Computed values

- SiO2 on 4H-SiC(11-20), C atom (bonded to 3 Si at 1.77 to 1.78 Å; 2.1 Å from the defect's centre; 5.5 Å into the 4H-SiC from the interface) at a Si vacancy (charge -3; spin moment 1 μB; 3.8 Å into the 4H-SiC from the interface) in a stack: r2SCAN ΔSCF on HSE06 geometries (remark: atoms' shifts narrowly missed their lab check; one small model of the interface; the mean of any spin-split line) C 1s binding energy shift with respect to the same atom without the defect -3.08 eV
- α-cristobalite SiO2(101) with 4.9 single silanols per nm², C atom (in C12H31GaN3; bonded to 3 H and C; C-C 1.53 Å; one of 5 alike) of reacted Ga(NEt2)3 (turned into C12H31GaN3 (with H from the slab, on O)), coverage 0.61 per nm²: PBEsol ΔSCF on r2SCAN+rVV10 geometries (remark: not checked against measurements; other products may be lower) core-level C 1s binding-energy shift (relative to C bonded to 3 H and C in gaseous Ga(NEt2)3) 0.22 eV
- a-Al$_{2}$O$_{3}$ with F coverage of 7.2 nm⁻², C atom (bonded to 3 H and N; one of 4 alike) of intact adsorbed SiMe2(NMe2)2, coverage 0.90 per nm²: PBEsol ΔSCF on r2SCAN+rVV10 geometries (remark: not checked against measurements; one small patch, and a learned potential made the glass; the surface is metastable, as it has a lower form) ΔE$_{b}$(C 1s) vs. C bound to 3 H and one N in gaseous (CH3)2Si[N(CH3)2]2 1.45 eV
- bare (0001)-oriented β-Si$_{3}$N$_{4}$ surface, C atom (in C12H9Co2O6; bonded to O and Co, and to N of the surface; one of 2 alike) of reacted dicobalt hexacarbonyl tert-butylacetylene (split into C12H9Co2O6 (on N and Si) and H (on N)), coverage 0.67 per nm²: PBEsol ΔSCF on r2SCAN+rVV10 geometries (remark: not checked against measurements; the surface is metastable, as it has a lower form; other products may be lower; less sure, as electrons probably drifted into a level that the hole pulls down) core-level C 1s binding-energy shift (relative to C bonded to O and Co in gaseous CCTBA, a mean over 6 such atoms) -0.88 eV
- bare Ge(100) slab with p(2×2) dimer buckling, C atom (bonded to H and 2 C; one of 5 alike) of intact adsorbed aniline, coverage 0.78 per nm²: PBEsol ΔSCF on r2SCAN+rVV10 geometries (remark: not checked against measurements; less sure, as electrons probably drifted into a level that the hole pulls down) C 1s BE shift vs. C bound to H and 2 C in aniline vapor, averaged over 5 such atoms -0.08 eV